{"formula": "GaN3ScY", "sg": "Imm2", "xc": "GW (G₀W₀@PBE)", "calculated band gap [eV]": 1.74}
{"formula": "HfO8Ta2Ti", "sg": "P2/m", "case": "under an applied pressure of 2.5 GPa", "xc": "TASK", "calculated band gap [eV]": 0.00}
{"formula": "MgZn3S2Te2", "sg": "R3m", "case": "on the lattice of CdZn3S2Te2", "xc": "r²SCANh", "calculated band gap [eV]": 1.48}
{"formula": "CaInGaTe4", "sg": "I-4", "xc": "DD-r²SCANH", "calculated band gap [eV]": 1.38}
{"formula": "Ag7Pb3", "sg": "C2/m", "case": "under an applied pressure of 2.5 GPa", "xc": "DFT-HSE06", "calculated band gap [eV]": 0.00}
{"formula": "HfNiC2", "sg": "P4/nmm", "xc": "DFT-HSE06", "calculated band gap [eV]": 0.00}
{"formula": "C14H14Cl2N2OCd", "sg": "P-1", "xc": "HSE06+D3", "calculated band gap [eV]": 2.88}
{"formula": "C5H9Cl4Hg2NO2", "sg": "P1", "xc": "HSE06+D3", "calculated band gap [eV]": 4.62}
{"formula": "Co4GeHf5", "sg": "P4/mmm", "xc": "HISS", "calculated band gap [eV]": 0.00}
{"formula": "HfMoS6Sn", "sg": "P3m1", "case": "under an applied pressure of 6 GPa", "xc": "HISS", "calculated band gap [eV]": 0.00}
{"formula": "ordered ZnTe0.5Se0.5", "sg": "P-4m2", "xc": "DFT-HSE06", "calculated band gap [eV]": 1.98, "experiment": "ZnTe0.5Se0.5 (alloy, F-43m): band gap = 2.12 eV"}
{"formula": "A15 AuV3", "sg": "Pm-3n", "xc": "LDA (VWN)", "calculated band gap [eV]": 0.00, "experiment": "band gap = 0 eV (A15, a metal, no gap)"}
{"formula": "IrRu5", "sg": "Cmmm", "case": "(001) biaxial strain, ε∥ = -3%, ε⊥ = 0", "xc": "DFT-PBEsol", "calculated band gap [eV]": 0.00}
{"formula": "B3GaP2Sb2", "sg": "Amm2", "xc": "DFT-PBEsol", "calculated band gap [eV]": 0.00}
{"formula": "CrTa4NbB6", "sg": "P2/m", "case": "on the lattice of CrTa4NbC6", "xc": "PBEsol+DMFT", "calculated band gap [eV]": 0.00}
{"formula": "GaBN2", "sg": "P3m1", "case": "+1% biaxial strain in the (0001) plane", "xc": "WC", "calculated band gap [eV]": 3.34}
{"formula": "BInN2", "sg": "P-3m1", "xc": "OFR2", "calculated band gap [eV]": 0.00}
{"formula": "AlBPSb", "sg": "Fmm2", "xc": "DFT-r2SCAN", "remark": "doubtful: the gap is so narrow that the bands may be crossed or inverted", "calculated band gap [eV]": 0.02}
{"formula": "LiCd2GaS4", "sg": "I-42m", "xc": "PBE0", "calculated band gap [eV]": 3.73}
{"formula": "MgV2O5", "sg": "Cmcm", "case": "+3.38% shear strain between [001] and [100]", "xc": "PBEsol+DMFT", "calculated band gap [eV]": 1.02}
{"formula": "Hg3S4Sn", "sg": "P-43m", "case": "+1% equibiaxial strain in (001)", "xc": "CAM-B3LYP+SOC", "calculated band gap [eV]": 3.33}
{"formula": "Co3Lu2NiSi4", "sg": "Ibam", "case": "Ibam chemical order, 50% hetero-pairs", "xc": "HISS", "calculated band gap [eV]": 0.00}
{"formula": "GaHfMg2", "sg": "P4/mmm", "xc": "MS2", "calculated band gap [eV]": 0.00}
{"formula": "lithium nitride", "sg": "P6/mmm", "case": "-2.4% equibiaxial strain in (0001)", "xc": "PBE0", "calculated band gap [eV]": 2.72, "experiment": "unstrained Li3N (P6/mmm): band gap = 2.2 eV (300 K)"}